We ran HSE06 + one-dimensional multiphonon theory on N on C's site next to O on C's site in 4H-SiC in P63mc (on the hexagonal site of C and the quasi-cubic site of C, net spin 0 μB at charge +1 and 1 μB at charge 0, in a metastable form at charge +1) (remark: one charge is never the lowest (negative U); from an extrapolated curve; other routes probably dominate; such values missed their lab check badly, and real capture can be far faster) and found that its electron capture cross-section σn at room temperature via direct multiphonon emission, defect charge q = +1 before capture is 2.7e-15 cm², its electron capture cross-section σn at 150 K via direct multiphonon emission, defect charge q = +1 before capture is 1.8e-16 cm², its electron capture cross-section σn at 450 K via direct multiphonon emission, defect charge q = +1 before capture is 7.7e-15 cm², its nonradiative electron capture coefficient at room temperature, direct multiphonon emission, for a center initially in charge state +1 is 5.3e-08 cm³/s and its thermal activation energy of σn near 300 K, electron capture at q = +1 is 0.08 eV.

When the Cd-vacancy pair (CdGa–VGa) in wurtzite GaN in #186 (total magnetic moment 3 μB for q = -1 and 2 μB for q = -2) is calculated with r2SCAN + one-dimensional multiphonon theory with HSE06 coupling (remark: the spin is unsure; the pair isn't bound at some charges; from an extrapolated curve; other routes probably dominate; such values missed their lab check badly, and real capture can be far faster), the hole capture cross section by direct multiphonon emission at room temperature for the defect in charge state -2 is 4.5e-18 cm².

We ran r2SCAN + one-dimensional multiphonon theory with HSE06 coupling on the W-H pair (W(Hf)–Hᵢ) in monoclinic HfO₂ (total magnetic moment 0 μB for q = +3 and 1 μB for q = +2) (remark: the pair isn't bound at some charges; other routes probably dominate; such values missed their lab check badly, and real capture can be far faster) and found that its electron capture cross-section σn at room temperature via direct multiphonon emission, defect charge q = +3 before capture is 1.7e-20 cm².

We ran DD-r2SCAN + one-dimensional multiphonon theory with HSE06 coupling on the S-H pair (S(As)–Hᵢ) in zincblende GaAs (N↑ − N↓ equivalent to 0 μB at q = +2 and 1 μB at q = +1, higher-lying local minimum at q = +1) (remark: one charge is never the lowest (negative U); the pair isn't bound at some charges; such values missed their lab check badly, and real capture can be far faster) and found that its hole capture cross section by direct multiphonon emission at room temperature for the defect in charge state +1 is 1.7e-18 cm².

When the In-vacancy pair (InZn–VO) in wurtzite ZnO in #186 (N↑ − N↓ equivalent to 0 μB at q = +3 and 1 μB at q = +2, higher-lying local minimum at q = +2) is calculated with HSE06 + one-dimensional multiphonon theory (remark: one charge is never the lowest (negative U); the pair isn't bound at some charges; one vibration describes it poorly; other routes probably dominate; the repulsion is overstated; such values missed their lab check badly, and real capture can be far faster), the hole capture cross section by direct multiphonon emission at room temperature for the defect in charge state +2 is 3.8e-24 cm², the hole capture cross section by direct multiphonon emission at 450 K for the defect in charge state +2 is 3.8e-23 cm², the direct multiphonon hole capture coefficient at room temperature for the defect in charge state +2 is 3.4e-17 cm³/s and the activation energy of the hole capture cross section near 300 K for charge state +2 is 0.16 eV.

We ran HISS + one-dimensional multiphonon theory with HSE06 coupling on the Zn-C pair (Zn(Si)–Cᵢ) in Si-I (N↑ − N↓ equivalent to 1 μB at q = -1 and 0 μB at q = -2, higher-lying local minimum at q = -1) (remark: the same atoms are lower as another defect; such values missed their lab check badly, and real capture can be far faster) and found that its electron capture cross-section σn at room temperature via direct multiphonon emission, defect charge q = -1 before capture is 1.6e-16 cm².

When C incorporated on the Al sublattice (CAl) in alpha-Al₂O₃ in #167 (N↑ − N↓ equivalent to 0 μB at q = -1 and 1 μB at q = -2, higher-lying local minimum at q = -1) is calculated with HSE06 + one-dimensional multiphonon theory (remark: it has rearranged away from the named sites; one charge is never the lowest (negative U); one vibration describes it poorly; such values missed their lab check badly, and real capture can be far faster), the electron capture cross-section σn at room temperature via direct multiphonon emission, defect charge q = -1 before capture is 5.9e-18 cm², the electron capture cross-section σn at 150 K via direct multiphonon emission, defect charge q = -1 before capture is 1.6e-18 cm², the electron capture cross-section σn at 450 K via direct multiphonon emission, defect charge q = -1 before capture is 1.1e-17 cm², the nonradiative electron capture coefficient at room temperature, direct multiphonon emission, for a center initially in charge state -1 is 1.1e-10 cm³/s and the thermal activation energy of σn near 300 K, electron capture at q = -1 is 0.04 eV.

We ran r2SCAN + one-dimensional multiphonon theory with HSE06 coupling on the Li-H pair (Li(Ga)–Hᵢ) in monoclinic Ga₂O₃ (Ga sublattice position coordinated by 4 O atoms, mean separation 1.84 Å, total spin magnetization 1 μB (charge state 0), 0 μB (charge state -1)) (remark: the host also self-traps holes; from an extrapolated curve; near or past the s-wave limit, so it only shows fast capture; such values missed their lab check badly, and real capture can be far faster) and found that its hole capture cross section by direct multiphonon emission at room temperature for the defect in charge state -1 is 1.7e-13 cm².